Calculated properties

When a surface Mo atom (bonded to 10 Mo, and to O of the adsorbate; 0.1 Å above the adsorbate-free surface's top heavy atom) beside intact adsorbed NO on clean Mo(110) surface (adsorption density 0.89 nm⁻²) is calculated with r²SCAN+rVV10, the min. Mo-Mo bond distance is 2.64 Å, the max. Mo-Mo bond distance is 3.18 Å and the Mo–O bond length to the adsorbate is 2.24 Å.